First-principles data

[r2SCAN+rVV10] FeCu2GeTe4 [I-42m, tetragonal]: volume = 27 Å³ per atom
[r2SCAN+rVV10] Ba3OSe2 [C2/c, monoclinic]: volume = 32 Å³ per atom
[r2SCAN] IrGe4 [P3121, trigonal]: volume = 18 Å³ per atom
[r2SCAN+rVV10] SrCaSe2 [P63/mmc]: volume = 28 Å³ per atom